Be2AlGaSi2N6 [P1]; DFT-LDA; energy of mixing from BeAlSiN3 and BeGaSiN3 in the Cc structure 1.500 meV/atom